Simulation summary

Q: What does DD-r2SCANH with spin-orbit coupling give for La1 Na1 O7 Ta2 (I-4m2, no. 119)?
A: The DD-r²SCANH Eg(min. direct) − Eg(fundamental) is 0.20 eV.

Q: What does r²SCAN give for Al2 Ge2 Nd1 (P-3m1, no. 164)?
A: The formation energy from the elements is -0.52 eV/atom.